DFT results

[r²SCAN] InZnVF6 in #149, ↑↓↑↓ spin stacking of (0001) planes: lattice parameter a = 5.356 angstrom, c-axis lattice parameter = 5.817 angstrom, density ρ = 3.966 g/cc, average nearest-neighbor distance = 2.049 angstrom